First-principles data

BEEF-vdW run on Pb5Se4Te (space group I4/mmm, No. 139) finished: conduction-band effective mass = 0.15 m_e
r²SCAN+D3(BJ) run on AgAuBr3Cl (space group Cc, No. 9) finished: conduction-band effective mass = 0.81 m_e